{"formula": "Cd2TeSe", "sg": "P-4m2", "xc": "r²SCAN", "mean electron effective mass [m_e]": 0.09}
{"formula": "Ag2ZnSiO4", "sg": "I-4", "xc": "DFT-LDA", "mean electron effective mass [m_e]": 0.29}
{"formula": "MgBiO3", "sg": "R-3", "xc": "MS0", "mean electron effective mass [m_e]": 0.63}
{"formula": "Ga2AlAsTe3", "sg": "Cm", "xc": "r²SCAN", "mean electron effective mass [m_e]": 0.13}
{"formula": "SiGeC2", "sg": "Pmn21", "xc": "HSE12", "mean electron effective mass [m_e]": 0.35}
{"formula": "BiYO3", "sg": "Pna21", "xc": "r²SCAN", "mean electron effective mass [m_e]": 1.28}
{"formula": "Sc2S2Se", "sg": "Immm", "xc": "rev-vdW-DF2", "mean electron effective mass [m_e]": 0.46}
{"formula": "AgGaSeS", "sg": "Pc", "xc": "HSE", "mean electron effective mass [m_e]": 0.15}
{"formula": "MgTeMoO6", "sg": "P21212", "xc": "HSE", "mean electron effective mass [m_e]": 1.50}
{"formula": "PbMn2Cl6", "sg": "P-31m", "xc": "r²SCAN", "remark": "doubtful", "mean electron effective mass [m_e]": 1.21}
{"formula": "Rh2As2TeSe", "sg": "P21", "xc": "r²SCAN+D3(BJ)+SOC", "mean electron effective mass [m_e]": 0.39}
{"formula": "Sn2NiF6", "sg": "P-3", "case": "atomically thin sheet, 1-layer slab", "xc": "HSE", "mean electron effective mass [m_e]": 1.26}
{"formula": "CdSnHg2Se4", "sg": "Pmn21", "xc": "r²SCAN", "mean electron effective mass [m_e]": 0.40}
{"formula": "MgZn3Se3Te", "sg": "R3m", "xc": "r²SCAN", "mean electron effective mass [m_e]": 0.15}
{"formula": "BeZn3S4", "sg": "P-43m", "xc": "OFR2", "mean electron effective mass [m_e]": 0.23}
{"formula": "RbNaTlBi", "sg": "R3m", "xc": "r²SCAN", "mean electron effective mass [m_e]": 0.30}
{"formula": "SnP2O6F2", "sg": "P-3", "xc": "HLE17", "mean electron effective mass [m_e]": 1.08}
{"formula": "FrNa2P", "sg": "Pmmn", "xc": "SCAN+rVV10", "mean electron effective mass [m_e]": 0.11}
{"formula": "KAl2NbO6", "sg": "C2/c", "xc": "DFT-LDA", "mean electron effective mass [m_e]": 0.67}
{"formula": "SiBiTe3", "sg": "P-31m", "xc": "r²SCAN+D3(BJ)", "mean electron effective mass [m_e]": 0.25}
{"formula": "AsSe2", "sg": "C2/m", "case": "atomically thin sheet, N = 3 layers", "xc": "r²SCAN+D3(BJ)", "mean electron effective mass [m_e]": 0.27}
{"formula": "LiScTi2O6", "sg": "Pmc21", "xc": "GGA-PBEsol", "mean electron effective mass [m_e]": 2.23}
{"formula": "ZnS2C2O6F6", "sg": "R-3", "case": "atomically thin sheet, 1-layer slab", "xc": "rVV10", "mean electron effective mass [m_e]": 1.00}
{"formula": "TiRuFeGe", "sg": "F-43m", "xc": "r²SCAN", "remark": "doubtful", "mean electron effective mass [m_e]": 1.27}